First-principles data

compound  system  method  remark  aluminum–hydrogen bond length [Å]  shortest Al–O bond length [Å]  longest Al–O bond [Å]
bare α-Al2O3(0001)  surface Al atom (bonded to H and 3 O; 0.3 Å above the adsorbate-free surface's top heavy atom) beside intact adsorbed trisilylamine, coverage 0.73 per nm²  r2SCAN+rVV10  at best metastable, as a reacted form is lower  1.70  1.72  1.73